r2SCAN+D4 run on rhombohedral In₇N₂P₄As (space group R3m), -1.5% uniaxial strain along [11-20] finished: ΔE vs. the undeformed cell = 1.393 meV per atom, uniaxial tensile stress (negative in compression) = -1.359 GPa
GGA-PBEsol run on CsYIn2I4Br2 (space group P1), -1% uniaxial strain along [001] finished: lowest zone-center optical phonon frequency (negative if imaginary) = 24.59 cm-1, average ε_∞ = 4.466, long-wavelength refractive index n_∞ averaged over polarisation directions = 2.113
DFT-LDA run on CuAu-ordered CuAlSe₂ (space group P-4m2) (remark: without LO-TO splitting) finished: top zone-centre optical mode = 380 cm-1
PET-MAD-S 1.6 (machine-learned potential) run on orthorhombic ZrAuCu₂ (space group Pmm2) (remark: doubtful: it relaxed to a cell whose proportions differ from the given one's by over 8%) finished: lowest zone-center optical phonon frequency (negative if imaginary) = 94.76 cm-1
GGA-PBEsol run on Y2NiN2 (space group I4/mmm) (remark: doubtful) finished: ħω_p (directional average) = 1.974 eV, ħω_p,ab = 1.560 eV, unscreened plasma frequency along c = 2.614 eV, ⟨ρλ⟩ (orientational average) = 45.73 10⁻¹⁶ Ω m², ρ × λ parallel to the c axis = 26.83 10⁻¹⁶ Ω m²
GGA-PBEsol run on monoclinic LiCuSi₄P₆ (space group Cm) finished: incompressibility = 86 GPa
GGA-PBEsol run on Fe2CoNiPd4P4 (space group I-42m) finished: calculated bandgap energy = 0.0 eV
HSE run on trigonal Ga₂BAs₃ (space group P3m1) finished: calculated min. direct gap = 0.845 eV
GGA-PBEsol run on tetragonal MgCdZn₂Se₄ (space group P-42m) finished: incompressibility = 57 GPa
SevenNet-l3i5 (machine-learned potential) run on fluorite CaF₂, +1% uniaxial strain along [110] finished: ΔE vs. the undeformed cell = 0.362 meV per atom, uniaxial tensile stress (negative in compression) = 0.829 GPa
GGA-PBEsol run on trigonal MgHgS₂ (space group P3m1) finished: polycrystalline longitudinal elastic wave velocity v_l = 4.003 km s⁻¹, polycrystalline shear wave velocity = 1.795 km s⁻¹, Θ_D (elastic) = 209.0 K
HSE run on monoclinic CdZn₂HgSe₃Te (space group Cm) finished: electron effective mass = 0.09 mₑ